DFT results

r2SCAN meta-GGA gives Fe5CoPt4 [Pmmm] a ⟨V_Bader⟩(Fe) of 10.3 Å3, a ⟨V_Bader⟩(Co) of 12.0 Å3 and a ⟨V_Bader⟩(Pt) of 17.9 Å3.
r2SCAN meta-GGA gives Y2Ru5AlSi2 [P4/mbm] a ⟨V_Bader⟩(Y) of 13.5 Å3, a ⟨V_Bader⟩(Ru) of 20.2 Å3, a ⟨V_Bader⟩(Al) of 8.4 Å3 and a ⟨V_Bader⟩(Si) of 10.5 Å3.
r²SCAN+rVV10 predicts that C5H5AgClN3O3 [P21212, No. 18] has a ⟨V_Bader⟩(Ag) of 21.1 Å3, a ⟨V_Bader⟩(C) of 9.5 Å3, a ⟨V_Bader⟩(O) of 15.2 Å3, a ⟨V_Bader⟩(N) of 10.8 Å3, a ⟨V_Bader⟩(H) of 4.9 Å3 and a ⟨V_Bader⟩(Cl) of 29.1 Å3.
r2SCAN meta-GGA predicts that Ti4Cr2Al3C3 [C2/c, No. 15] has a ⟨V_Bader⟩(Ti) of 9.7 Å3, a ⟨V_Bader⟩(Cr) of 11.6 Å3, a ⟨V_Bader⟩(Al) of 19.0 Å3 and a ⟨V_Bader⟩(C) of 11.5 Å3.
r2SCAN meta-GGA predicts that Zr2Pt2Zn15 [R-3m, No. 166] has a ⟨V_Bader⟩(Zr) of 16.3 Å3, a ⟨V_Bader⟩(Pt) of 20.7 Å3 and a ⟨V_Bader⟩(Zn) of 13.8 Å3.
r2SCAN meta-GGA gives Sc4AsP2S [P2/m, No. 10] a ⟨V_Bader⟩(Sc) of 10.7 Å3, a ⟨V_Bader⟩(As) of 28.7 Å3, a ⟨V_Bader⟩(P) of 27.2 Å3 and a ⟨V_Bader⟩(S) of 25.9 Å3.
r²SCAN+rVV10 predicts that K3ClF2 [Immm, No. 71] has a ⟨V_Bader⟩(K) of 20.4 Å3, a ⟨V_Bader⟩(Cl) of 38.4 Å3 and a ⟨V_Bader⟩(F) of 19.1 Å3.
r2SCAN meta-GGA gives ScZr5Al3 [P63/mcm, No. 193] a ⟨V_Bader⟩(Sc) of 13.5 Å3, a ⟨V_Bader⟩(Zr) of 19.4 Å3 and a ⟨V_Bader⟩(Al) of 25.1 Å3.
r2SCAN meta-GGA gives CoAgAl2 [P4/mmm, No. 123] a ⟨V_Bader⟩(Co) of 20.1 Å3, a ⟨V_Bader⟩(Ag) of 20.1 Å3 and a ⟨V_Bader⟩(Al) of 7.5 Å3.
r2SCAN meta-GGA predicts that Ca2AcNbO6 [Pc, No. 7] has a ⟨V_Bader⟩(Ca) of 11.8 Å3, a ⟨V_Bader⟩(Ac) of 21.0 Å3, a ⟨V_Bader⟩(Nb) of 8.8 Å3 and a ⟨V_Bader⟩(O) of 14.5 Å3.
r2SCAN meta-GGA predicts that Ba2CoPdN [P4/mmm, No. 123] has a ⟨V_Bader⟩(Ba) of 25.7 Å3, a ⟨V_Bader⟩(Co) of 18.7 Å3, a ⟨V_Bader⟩(Pd) of 32.1 Å3 and a ⟨V_Bader⟩(N) of 14.4 Å3.
r2SCAN meta-GGA predicts that K3Ca2TaO6 [C2/m, No. 12] has a ⟨V_Bader⟩(K) of 18.0 Å3, a ⟨V_Bader⟩(Ca) of 11.8 Å3, a ⟨V_Bader⟩(Ta) of 9.3 Å3 and a ⟨V_Bader⟩(O) of 15.4 Å3.
r2SCAN meta-GGA gives La6Rh3Zn [P21/m, No. 11] a ⟨V_Bader⟩(La) of 27.5 Å3, a ⟨V_Bader⟩(Rh) of 32.9 Å3 and a ⟨V_Bader⟩(Zn) of 34.6 Å3.
r2SCAN meta-GGA gives Zr3Co8Ir [R3m, No. 160] a ⟨V_Bader⟩(Zr) of 13.1 Å3, a ⟨V_Bader⟩(Co) of 12.8 Å3 and a ⟨V_Bader⟩(Ir) of 20.1 Å3.
r²SCAN+rVV10 predicts that RbZnSbTe3 [Cmcm, No. 63] has a ⟨V_Bader⟩(Rb) of 29.1 Å3, a ⟨V_Bader⟩(Zn) of 16.5 Å3, a ⟨V_Bader⟩(Sb) of 24.2 Å3 and a ⟨V_Bader⟩(Te) of 43.5 Å3.
r2SCAN meta-GGA gives BaSr4U3O14 [Cmce, No. 64] a ⟨V_Bader⟩(Ba) of 25.1 Å3, a ⟨V_Bader⟩(Sr) of 16.9 Å3, a ⟨V_Bader⟩(U) of 14.5 Å3 and a ⟨V_Bader⟩(O) of 15.8 Å3.
r2SCAN meta-GGA gives BaZr(PO4)2 [P-3m1] a ⟨V_Bader⟩(Ba) of 24.9 Å3, a ⟨V_Bader⟩(Zr) of 10.0 Å3, a ⟨V_Bader⟩(P) of 2.8 Å3 and a ⟨V_Bader⟩(O) of 16.9 Å3.
r2SCAN meta-GGA gives Ba3Rh2Sn3 [Cmcm, No. 63] a ⟨V_Bader⟩(Ba) of 29.4 Å3, a ⟨V_Bader⟩(Rh) of 27.1 Å3 and a ⟨V_Bader⟩(Sn) of 33.0 Å3.
r2SCAN meta-GGA gives o-MgB12C2 a ⟨V_Bader⟩(Mg) of 5.2 Å3, a ⟨V_Bader⟩(B) of 6.6 Å3 and a ⟨V_Bader⟩(C) of 12.1 Å3.
r²SCAN+rVV10 predicts that C22H14F2 [P-1, No. 2] has a ⟨V_Bader⟩(C) of 10.5 Å3, a ⟨V_Bader⟩(H) of 6.6 Å3 and a ⟨V_Bader⟩(F) of 16.1 Å3.
r2SCAN meta-GGA gives Ho2O3 [Ia-3] a ⟨V_Bader⟩(Ho) of 13.5 Å3 and a ⟨V_Bader⟩(O) of 15.3 Å3.
r2SCAN meta-GGA predicts that YPt3Zn2 [P6/mmm] has a ⟨V_Bader⟩(Y) of 16.0 Å3, a ⟨V_Bader⟩(Pt) of 21.4 Å3 and a ⟨V_Bader⟩(Zn) of 11.8 Å3.
r2SCAN meta-GGA gives TiP-type HfAs [P63/mmc, No. 194] a ⟨V_Bader⟩(Hf) of 14.2 Å3 and a ⟨V_Bader⟩(As) of 25.3 Å3.
r2SCAN meta-GGA gives CaY5In3 [P63/mcm, No. 193] a ⟨V_Bader⟩(Ca) of 16.4 Å3, a ⟨V_Bader⟩(Y) of 20.8 Å3 and a ⟨V_Bader⟩(In) of 45.8 Å3.